DFT results

According to r²SCAN, Mg₇Ag₅In [Imm2, no. 44] has an absorption of a small sphere in water (400 to 700 nm) of 10 μm²/μm³ and an absorption of a small sphere in water (700 to 1350 nm) of 1.7 μm²/μm³. According to r²SCAN+rVV10, Rb₂Sn₂BiAs [P3m1, no. 156] has an energy above hull of 24 meV/atom, a cohesive energy of 2.76 eV/atom, a density of 5.25 g/cm³ and a formation energy with spin-orbit coupling of -0.391 eV/atom. According to r²SCAN, ScTa2(P2O7)3 [P21/c] has a sizes of spin moments (with spin-orbit coupling, Ta) of 0.19 μB and a net spin moment (with spin-orbit coupling) of 0.92 μB per formula unit. At the r²SCAN+rVV10 level, Rb₃Tm₃NpS₈ [R3̄m, no. 166] shows a hole mass (in the ab plane) of 1.6 m_e and a hole mass (along c) of 23 m_e.